Calculated properties

r2SCAN+rVV10 predicts that AuS (C2/m) (at 600 K) has a median vg (heat carriers, lowest-κ direction) of 0.74 km/s and a median τ of heat-carrying phonons along the direction of lowest κ of 11 ps.

DFT-r2SCAN gives triclinic Mg2V2O7 a square root of the per-axis mean-square displacement (MSD) of Mg at 0 K of 0.053 Å, a square root of the per-axis mean-square displacement (MSD) of V at 0 K of 0.039 Å and a square root of the per-axis mean-square displacement (MSD) of O at 0 K of 0.061 Å.

DFT-r2SCAN predicts that monoclinic BaMg3TiN4 (Cm) has a vibrational Helmholtz free energy at 50 K of 68 meV atom⁻¹, a vibrational Helmholtz free energy at 100 K of 66 meV atom⁻¹, a vibrational Helmholtz free energy at 200 K of 58 meV atom⁻¹, a vibrational Helmholtz free energy at 298 K of 43 meV atom⁻¹, a vibrational Helmholtz free energy at 600 K of -39 meV atom⁻¹ and a vibrational Helmholtz free energy at 1000 K of -204 meV atom⁻¹.

DFT-r2SCAN predicts that tetragonal Ba3Nb2O7 (I4/mmm) has a mean phonon frequency of 285 cm⁻¹, an equivalent Debye temperature for the first phonon frequency moment of 547 K, a widest gap in the phonon density of states of 0 cm⁻¹, an E_ZPE of 53.1 meV atom⁻¹ and a specific heat at constant volume at 298 K of 0.351 J/(g K).

HSE06 + SOC gives conduction-band electrons in tetragonal BaCu2S2 (I4/mmm) a maximum PF/τ at 300 K of 5.3 ×10¹⁰ W/(m K² s), a maximum PF/τ at 600 K of 15 ×10¹⁰ W/(m K² s) and a maximum PF/τ at 900 K of 23 ×10¹⁰ W/(m K² s).

DFT-r2SCAN predicts that orthorhombic Au2O3 (Fdd2) (at 300 K) has a percentage ratio of third-order to harmonic forces under classical thermal sampling of 13, a percent 4-phonon contribution to τ⁻¹ of heat-carrying phonons of 5 and a percentage contribution of tunneling to thermal conductivity of 1.

r2SCAN+rVV10 gives orthorhombic GaAl4Sb5 (Imm2) a vibrational Helmholtz free energy at 50 K of 34 meV atom⁻¹, a vibrational Helmholtz free energy at 100 K of 30 meV atom⁻¹, a vibrational Helmholtz free energy at 200 K of 11 meV atom⁻¹, a vibrational Helmholtz free energy at 298 K of -19 meV atom⁻¹, a vibrational Helmholtz free energy at 600 K of -152 meV atom⁻¹ and a vibrational Helmholtz free energy at 1000 K of -388 meV atom⁻¹.

HSE06 + SOC predicts that conduction-band electrons in tetragonal MgHg2CdS4 (I-42m) has a maximum PF/τ at 300 K of 1.6 ×10¹⁰ W/(m K² s), a maximum PF/τ at 600 K of 4.5 ×10¹⁰ W/(m K² s) and a maximum PF/τ at 900 K of 8.0 ×10¹⁰ W/(m K² s).

DFT-r2SCAN predicts that cubic Fr2PdCl6 (Fm-3m) has a thermal expansion contribution to the band gap temperature coefficient at 300 K of 0.16 meV/K, a zero-point lattice expansion (ZPLE) contribution to the band gap ZPR of 9 meV and a thermal expansion (TE) correction to the static-lattice bandgap at 300 K of 52 meV.

r2SCAN and r2SCAN+rVV10 predicts that triclinic C4H6CdClN2O4P (P-1) has a high-frequency dielectric constant of 2.98, an ε_ion of 2.11, a refractive index (RI) of 1.73, a birefringence of 0.197, a reflectivity below the band gap of 0.071 and an electronic polarizability volume of 19.4 Å³ per formula unit.

r2SCAN+U predicts that rhombohedral AgFe(CO3)2 (R-3) (at 600 K) has a lattice thermal conductivity along the a axis of 2.2 W/mK, a κL,b of 2.2 W/mK and a phonon thermal conductivity parallel to c of 0.96 W/mK.

DFT-r2SCAN predicts that triclinic SrCaAl2Si2N6 (P1) has a hull distance of 12 meV atom⁻¹, an atomisation energy per atom of 5.58 eV per atom and a theoretical density of 3.71 g/cm3.

r2SCAN+rVV10 predicts that InPSeS3 (P1) (at 600 K) has a phonon frequency at 50% of cumulative κ_lat (grain size 100 nm) of 38 cm⁻¹ and a phonon frequency at 90% of cumulative κ_lat (grain size 100 nm) of 62 cm⁻¹.

DFT-r2SCAN predicts that L12 TmAl3 has a phonon cut-off frequency ν_max of 302 cm⁻¹, a mean phonon frequency of 210 cm⁻¹, an equivalent Debye temperature for the first phonon frequency moment of 403 K, a widest gap in the phonon density of states of 23 cm⁻¹, an E_ZPE of 39.1 meV atom⁻¹ and a specific heat at constant volume at 298 K of 0.364 J/(g K).

DFT-r2SCAN predicts that ScWN3 (P21/m) (at 600 K) has a phononic part of the thermal conductivity of 5.8 W/mK, a lattice thermal conductivity without isotope scattering of 5.8 W/mK, a lattice thermal conductivity of a polycrystal with 100 nm grains of 4.4 W/mK, a phonon thermal diffusivity of 2.1 mm²/s, a constant-volume volumetric heat capacity ρc_v of 2.76 MJ/(m³ K) and a heat-capacity-weighted phonon–phonon linewidth in per cent of frequency of 3.6.

r2SCAN and HSE06 predicts that Sr2InTiS5 (Cmc21) has an elastic modulus c11 of 111 GPa, an elastic modulus c12 of 27.0 GPa, an elastic modulus c13 of 31.5 GPa, an elastic modulus c22 of 72.6 GPa, an elastic modulus c23 of 35.4 GPa and an elastic modulus c33 of 75.7 GPa.